Within DFT (r2SCAN), TiRhCo2 in P4/mmm is found to have a Voigt-Reuss-Hill Poisson ratio ν_VRH of 0.280, an aggregate compressional wave velocity V_P of 6.638 km s⁻¹, a polycrystalline shear wave velocity of 3.669 km s⁻¹ and an elastic-constant Debye temperature T_D of 529.7 K.

Within DFT-PBEsol, BaGeBr6 in Fm-3m is found to have a Voigt-Reuss-Hill Poisson ratio ν_VRH of 0.381.

TiTa4Mo in F-43m was studied in DFT (r2SCAN), where its Voigt-Reuss-Hill Poisson ratio ν_VRH equals 0.374, its aggregate compressional wave velocity V_P equals 4.370 km s⁻¹, its polycrystalline shear wave velocity equals 1.959 km s⁻¹ and its elastic-constant Debye temperature T_D equals 249.8 K.

Within DFT (r2SCAN), BaTiSe3 in Pm-3m is found to have a Voigt-Reuss-Hill Poisson ratio ν_VRH of 0.304, an aggregate compressional wave velocity V_P of 4.413 km s⁻¹, a polycrystalline shear wave velocity of 2.342 km s⁻¹ and an elastic-constant Debye temperature T_D of 263.6 K.